ferroelectric orthorhombic hafnium oxide, fluorine incorporated on the oxygen sublattice complexed with aluminum incorporated on the hafnium sublattice, charge -1, spin 1/2, on the O site with 3 Hf at a mean 2.10 Å, about C1 symmetry, nucleus: Hf with 7 O at 2.04 to 2.27 Å, 5.94 Å from the atom with the most spin / HSE06 (remark: hardly checked against measurements for such a metal; this charge is never the stable one; the electron may be partly the host's own; the orbital term is left out, and may be large; the isotropic part lacks core polarization) / ¹⁷⁷Hf HFC principal value Aii (lowest in magnitude): 13.3 MHz / intermediate-magnitude principal value of the ¹⁷⁷Hf hyperfine tensor: 13.6 MHz / ¹⁷⁷Hf HFC principal value Aii (greatest in magnitude): 14.6 MHz
HfZrO4 (HZO) (Pc), strontium incorporated on the hafnium sublattice complexed with nitrogen incorporated on the oxygen sublattice, polar orthorhombic phase, Hf and Zr in alternate (001) planes, charge +2, spin 1/2, on the O site with 2 Hf and 1 Zr at a mean 2.11 Å, about C1 symmetry, nucleus: Hf with 7 O at 2.01 to 2.35 Å and 1 N at 2.65 Å, 2.65 Å from the atom with the most spin / HSE06 (remark: the isotropic part lacks core polarization) / ¹⁷⁷Hf HFC principal value Aii (lowest in magnitude): 2.19 MHz / intermediate-magnitude principal value of the ¹⁷⁷Hf hyperfine tensor: 2.98 MHz / ¹⁷⁷Hf HFC principal value Aii (greatest in magnitude): 4.47 MHz